Calculated properties

Crystal & Space group & Method & Result \\
\hline
Cs$_{4}$PaO$_{11}$C$_{3}$ & C2/c & r2SCAN & mean on-site force constant Φ$_{ii}$ of Cs 32 N/m; mean on-site force constant Φ$_{ii}$ of Pa 470 N/m; mean on-site force constant Φ$_{ii}$ of C 809 N/m; mean on-site force constant Φ$_{ii}$ of O 314 N/m \\
Ag$_{2}$SrSiSe$_{4}$ & I222 & r2SCAN+rVV10 & mean on-site force constant Φ$_{ii}$ of Ag 53 N/m; mean on-site force constant Φ$_{ii}$ of Sr 43 N/m; mean on-site force constant Φ$_{ii}$ of Si 243 N/m; mean on-site force constant Φ$_{ii}$ of Se 120 N/m \\